Computed values

β-BiAgSe<sub>2</sub> / r2SCAN+rVV10 / frequency of the lowest-lying optical mode 66 1/cm / maximum zone-center phonon frequency with LO-TO splitting 163 1/cm / frequency of Ag vibrating in phase with its periodic images 69 1/cm
hexagonal NbB<sub>2</sub> / r2SCAN / ω<sub>log</sub> (r2SCAN) 30.1 meV / clean-limit London penetration depth (r2SCAN) 31 nm / ξ<sub>clean</sub> (r²SCAN) 53 nm / relative width of the superconducting gap distribution on the Fermi surface (r2SCAN functional) 50 % / λ<sub>ep</sub>⟨(ħω)²⟩ with the r²SCAN functional 1532 meV²
WNbHSe<sub>4</sub> (P-6m2) / optB86b-vdW / E<sub>f</sub> -0.67 eV per atom
ScI<sub>3</sub> (P6<sub>3</sub>/mmc) / r2SCAN+D4 / E<sub>f</sub> -1.32 eV per atom; vs experiment: ScI3 (FeCl3 type, R-3): formation enthalpy -552 kJ/mol (298 K)
PbPrCl5 (P-6m2) / r2SCAN+rVV10 / atomic volume 26.5 Å^3/atom
AgOCN (P2<sub>1</sub>/m) / r2SCAN / ε<sub>∞</sub> 3.47
chalcopyrite CdGeAs<sub>2</sub> / r2SCAN+rVV10 / E<sub>f</sub> -0.13 eV per atom; vs experiment: formation enthalpy -64.8 kJ/mol
Nb<sub>2</sub>CS MAX phase / r2SCAN / net magnetic moment μ 0.00 μB per atom
PdNiLu<sub>2</sub> (P4/mmm) / isotropic Eliashberg theory in PBEsol / isotropic Migdal–Eliashberg critical temperature 0.0 K
In<sub>2</sub>Zn<sub>2</sub>N<sub>3</sub>F (P-4m2), start: r²SCAN / GW (G₀W₀@r2SCAN) / calculated band gap 1.31 eV
AcKO<sub>2</sub> (I4<sub>1</sub>/amd) / r2SCAN / calculated band gap 3.70 eV
stannite-type ZnCu<sub>2</sub>SiTe<sub>4</sub> / r2SCAN / minimum directional electron effective mass 0.21 m0 / effective electron mass m<sub>n</sub>* in the direction of largest mass 0.29 m0 / electron DOS mass 0.37 m0 / splitting between the lowest and next conduction bands at the conduction band minimum 1.19 eV / minimum energy separation to the next conduction band for states near the CBM 0.81 eV / smallest principal effective mass of holes 0.43 m0
ZnCuKTe<sub>2</sub> (I-4m2) / HSE06 / calculated minimum direct band gap 2.04 eV
CaSiO<sub>3</sub> (Cmcm) / r2SCAN / ε<sub>∞</sub> 2.71 / frequency of the lowest-lying optical mode 81 1/cm / maximum zone-center phonon frequency with LO-TO splitting 1175 1/cm / polar coupling factor 1/ε(∞) − 1/ε(0) 0.253
Sn<sub>2</sub>Hg<sub>3</sub>K<sub>2</sub>F<sub>12</sub> (C2/m) / r2SCAN / E<sub>f</sub> -2.42 eV per atom
BeICl (Immm) / rev-vdW-DF2 / E<sub>f</sub> -1.06 eV per atom
ordered Ga<sub>0.5</sub>Al<sub>0.5</sub>Se (R3m) / r2SCAN with spin-orbit coupling / overall single-axis fraction of the CBM spin texture (r2SCAN) 49 % / valence-band-edge valley splitting calculated with r²SCAN 0.000 meV
Rh<sub>6</sub>CaP<sub>4</sub> (P-6m2) / r2SCAN / net magnetic moment μ 0.00 μB per atom
CuZrSi (P4/nmm), pair: Cu Si / PET-MAD scaled to r2SCAN, in a cluster expansion on structures that the potential relaxed and DFT didn't / antisite fraction at 1000 K (MLIP cluster expansion scaled to DFT) 0.0 % / ordering energy ΔE<sub>ord</sub> (CE of a machine-learned interatomic potential, with scaling to DFT) 276 meV atom⁻¹
Be<sub>3</sub>Pt<sub>2</sub>Dy (P6/mmm) / anisotropic Eliashberg theory in r2SCAN / T<sub>c</sub> (anisotropic Eliashberg, r2SCAN) 3.2 K
Li3BiF6 (Fm-3m) / HSE06 / E<sub>f</sub> -2.58 eV per atom
Ti<sub>5</sub>Te<sub>4</sub> (I4/m) / r2SCAN+rVV10 / E<sub>f</sub> -0.79 eV per atom
Y4NiCu3Si4 (P63/mmc) / r2SCAN / density 5.37 g/cc / energy above the lowest-energy combination of other phases 5 meV atom⁻¹ / cohesive energy E<sub>c</sub> 5.05 eV per atom / total density of states (TDOS) at E<sub>F</sub> 0.29 per eV per atom
LuBO<sub>3</sub> (P6<sub>3</sub>/mmc) / r2SCAN / net magnetic moment μ 0.00 μB per atom